Within rVV10, a sheet of BN (P6̄m2) (1 ML) is found to have a cleavage energy Ecl of 0.4 J/m2.

Within HSE06, anatase TiO2 (I41/amd) is found to have a theoretical band gap of 3.7 eV. As measured, it has a band gap of 3.2 eV (anatase, bulk).

Within PET-OMAD-S (machine-learned potential), ScTaGa₂Si₂ (C2) is found to have a softest optical mode frequency at q = 0 (negative if unstable) of 98.07 cm-1.

Within PBE+D3(BJ), KInTe₂ (I4/mcm) is found to have a formation enthalpy of -0.7 eV atom⁻¹.